| crystal | symmetry | case | functional | remark | result |
|---|---|---|---|---|---|
| Rb2GeS3 | C2/m, #12 | F incorporated on the S sublattice, Wyckoff 4i, at 0.39 0 0.59 in direct coordinates | r²SCAN+rVV10 with HSE06 band edges | - | E(+/-) - E_VBM 2.21 eV; E_CBM - E(+/-) 1.19 eV |
| Ga3Sr3SbSi2O14 | P321, #150 | Ge incorporated on the Sb sublattice | HSE06 | further charges may be stable | E(0/-) - E_VBM 1.31 eV; E_CBM - E(0/-) 4.20 eV |
| scheelite-type KTcO4 | I41/a | interstitial H | HSE06 | - | E(+/0) - E_VBM 3.14 eV; E_CBM - E(+/0) 1.63 eV |
| monoclinic Nb2SrO6 | - | O self-interstitial | HSE06 | further charges may be stable | E(4+/3+) - E_VBM 0.32 eV; E_CBM - E(4+/3+) 4.21 eV; E(3+/2+) - E_VBM 0.79 eV; E_CBM - E(3+/2+) 3.75 eV; E(2+/0) - E_VBM 1.29 eV; E_CBM - E(2+/0) 3.25 eV |